First-principles data

| Formula | Symmetry | Theory | Longitudinal speed of sound in a polycrystal [km/s] | Transverse speed of sound in a polycrystal [km/s] | Elastic Debye temperature [K] |
|---|---|---|---|---|---|
| Be$_2$Zn$_4$Se$_2$TeS$_3$ | No. 8 | PBEsol | 5.097 | 2.798 | 343.3 |
| WRh$_7$ | No. 225 | GFN1-xTB (tight binding) | 5.203 | 2.817 | 384.6 |
| Co3In2B2 | Cmmm | PBEsol | 5.374 | 2.655 | 394.2 |
| Mo$_2$RuNi | No. 139 | PBEsol | 6.541 | 3.497 | 488.0 |